Crystal	Symmetry	Case	Theory	Remark	Result
the gas-phase ligand exchange Cu(iPr-amd) + Al(C2H5)3 → Cu(C2H5) + Al(iPr-amd)(C2H5)2	-	iPr-amd: N,N'-diisopropylacetamidinate	PW6B95-D3(BJ)//ωB97X-D3(BJ)	not checked against measurements	ΔH_rxn at 298 K -138.0 kJ/mol
O_i in amorphous InGaZnO4 generated with a cooling rate of 270 K/ps	-	at a site where it rests at charge 0 as a peroxide ion, with O bonded to Ga at 1.84 Å, Zn at 2.01 Å, and O bonded to In at 2.13 Å	DFT-HSE06	a learned potential made the glass; not checked against measurements, and a related check on crystals missed; a single hole may be bound too weakly; one site in one model; a lower form of another sort isn't counted	effective correlation energy U -0.84 eV
(100) surface of β-ZrF4 with one ZrF4 unit added	-	ligand transfer F* + SiCl4 → Cl* + SiFCl3, which hands Cl to the added Zr atom (originally bonded to 6 F; already with 2 Cl in place of as many F), periodic surface cell, 1.54 nm² in area	RPBE//r2SCAN+rVV10	r2SCAN+rVV10 missed its lab check on barriers; the product has a lower form	Ea,overall (largest rise from any state to a later one, incl. desorption) 1.92 eV
4H-silicon carbide	-	Si-Cl pair (Si_C–Cl_C), 4H polytype, charge +2, spin 1/2, on the hexagonal site of C and the quasi-cubic site of C, about Cs symmetry, nucleus: Cl with 4 Si at 2.23 to 2.54 Å, part of the defect, 2.54 Å from the atom with the most spin	DFT-HSE06	the isotropic part lacks core polarization; in a test radical the isotropic part was over 25% off the all-electron value	a_iso(³⁵Cl) 66.4 MHz; axial part b of the chlorine-35 hyperfine interaction (where A∥ = a + 2b) 1.49 MHz
Si-C bond oxidation of the low-k SiCOH model cluster Si(OH)2F-CH3 by aqueous H2O2/F⁻	-	+3 explicit H2O, [preassociated etchant] = 1 M, stepwise oxidation	ωB97M-V/SMD//B3LYP-D4	this method missed its lab check; probably too high, as this functional overestimates saddles with a long O-O bond	Gibbs energy of activation at 25 °C taken as the largest increase from the reactants or any preceding minimum 143.2 kJ/mol; lg(k/s⁻¹) per bond from Eyring theory at 25 °C and c(preassociated etchant) = 1 mol/L -12.3
tantalum disilicide	P6222, #180	solute Rh atoms, element-rich limits at μi = μi(pure element) or where a vacancy formation energy reaches zero, other compounds neglected	PBEsol on r2SCAN geometries	not checked against measurements	activation energy for interstitial diffusion at equilibrium under Ta-rich conditions, referenced to the most stable site 4.20 eV; activation energy for interstitial diffusion at equilibrium under Si-rich conditions, referenced to the most stable site 4.98 eV
c-boron arsenide	-	Te replacing As, Δμi = 0 for all elements, relative to the elemental phases	rev-vdW-DF2 with HSE06 band edges	not checked against measurements	formation energy with the Fermi level at midgap 2.31 eV; equilibrium charge state for a mid-gap Fermi level 1 e
first transition state in the aqueous cleavage of the Sn-O bond of Sn(OH)3-OIn(OH)2(H2O) (a cluster model of an oxide of In, Ga, Zn or Sn, such as IGZO or ITO) by F⁻	-	3 further explicit waters, etchant at 1 mol/L, a path on which the metal first binds the new group; at this point: Sn-F forms	B3LYP-D4/C-PCM	-	magnitude of the imaginary frequency ν‡ 57 cm⁻¹; attack angle relative to the bond to the leaving group 73 degrees
clean monoclinic HfO2(-111) surface	-	O atom (bonded to H and C, and to Hf of the surface; donating an H bond to O) of intact adsorbed EtCOOH, adsorption density 0.76 nm⁻²	HSE06 ΔSCF on r2SCAN+rVV10 geometries	not checked against measurements; at best metastable, as a reacted form is lower; a bond of the surface opens	core-level O 1s binding-energy shift (relative to O bonded to H and C in gaseous EtCOOH) -2.30 eV
gas-phase ion-pair formation e⁻ + InCl2(hmds) → InCl2⁻ + hmds⁺ (rearranged) + e⁻	-	hmds: bis(trimethylsilyl)amido	ωB97M-V//ωB97X-D3(BJ)	not checked against measurements	reaction threshold energy from thermochemistry at 0 K 5.61 eV
monoclinic ZrO2	P21/c	Cl on O's site, on the O site with 3 Zr neighbours at a mean 2.09 Å, net spin 0 μB at charge +3 and 1 μB at charge +2, in a metastable form at charge +2	HISS	it has rearranged away from the named sites; the same atoms are lower as another defect; one charge is never the lowest (negative U); from an extrapolated curve; such values missed their lab check	E(q = +3, Req of q = +2) − E(q = +3, Req of q = +3) 3.15 eV
OH/η2-CuAl(001) (Al/Cu-terminated, b < c < a setting)	-	slab area 1.23 × 10⁻¹⁴ cm² per cell	optB88-vdW//rev-vdW-DF2	not checked against measurements; the surface itself rearranges; at best metastable in rev-vdW-DF2; lies above a mixture of thinner and denser layers in rev-vdW-DF2; may be far too high, as forms that rebuild the surface were set aside	adsorbate formation energy averaged over the layer, 8.1 nm⁻², with chemical potentials set by H2O(g) and H2(g) -1.54 eV; adsorbate formation energy averaged over the layer, 12.2 nm⁻², with chemical potentials set by H2O(g) and H2(g) -1.34 eV
Sc substituting for Cu at the Σ5 (310)[001] symmetric tilt grain boundary in fcc Cu	-	one Sc atom per 0.20 nm² of boundary, pulled along its normal at 0 K with the lateral lattice held, 40-site bicrystal 3.6 Å across at its narrowest with boundaries 12 Å apart, strain counted from the clean bicrystal's length, tension positive	DFT-r2SCAN	-	normal stress σn (ε = 0%) -3.6 GPa; normal stress σn (ε = 3%) 1.8 GPa; normal stress σn (ε = 6%) 6.4 GPa; normal stress σn (ε = 9%) 10.5 GPa; normal stress σn (ε = 12%) 13.8 GPa; normal stress σn (ε = 15%) 16.1 GPa
amorphous InGaZnO_x (In/Ga/Zn molar ratio 1/4/1)	-	H atom (of a hydroxyl; nearest O at 0.983 and 1.90 Å; its O has Ga at 2.03 Å (which has 5 O), Ga at 2.06 Å (5 O), In at 2.49 Å (5 O)) at interstitial H (charge -1; as a hydroxyl; nearest metals Ga at 2.4 Å, Ga at 2.5 Å, Ga at 2.6 Å, Ga at 3.0 Å and In at 3.1 Å)	DFT-r2SCAN	such values missed their lab check, which had only other elements; a learned potential made the glass; metals trap two of the electrons, and in HSE06 such forms are almost never as stable as charge +1	²H quadrupole coupling constant C_Q 0.237 MHz; EFG tensor asymmetry 0.06
gallium nitride	-	Si-Fe pair (Si_Ga–Fe_Ga), charge +1, spin 5/2, about C1 symmetry, nucleus: Ga with 4 N at 1.95 Å, 3.2 Å from the atom with the most spin	DFT-HSE06	the isotropic part lacks core polarization	smallest-magnitude principal value of the ⁶⁹Ga hyperfine tensor 5.26 MHz; ⁶⁹Ga A-tensor eigenvalue of intermediate magnitude 6.05 MHz; ⁶⁹Ga principal hyperfine coupling constant (largest in magnitude) 8.77 MHz
gas-phase TS for protolytic formation of HfF2I2 from HfF3I and HI with release of HF	-	via the spin-singlet route	ωB97X-D3(BJ)	-	magnitude of ν_imag 648 cm⁻¹; net Hirshfeld charge on the first reactant moiety -0.09 e